First-principles data

VNiGa intermetallic [#187], (11-20) surface, 10.1 Å film by DFT-HSE06 (remark: doubtful: it includes the strain energy of another functional's geometry) => surface energy 2.22 J/m2
Cd3Hg3S5Se [P1], In substituting for Hg (site 1 of 3), 1 in 9 by DFT-HSE06 => computed widest gap near the Fermi level 0.963 eV, computed gap between filled and empty levels 0.000 eV
MgCd5STe5 [#156], V(Cd)^× (site 2 of 5), 36-atom cell by EV93 (remark: doubtful: the moment doesn't fit the electron count, so bands are partly filled on this k-mesh) => net spin moment of the cell 1.094 μB, largest spin moment on one atom 0.175 μB
PtCu2Al intermetallic [#12], (010) surface, 4.2 Å film by DFT (LDA) => work function 4.29 eV